Task: estimate the PET-OMat-S (machine-learned potential) result for wurtzite CdSe (remark: without LO-TO splitting).
Answer: ω_max(Γ) 174 cm^-1

Task: estimate the DFT (PBE) result for LuInO2Se (space group P2/m) (at 10 GPa).
Answer: cell volume per atom 17 A^3/atom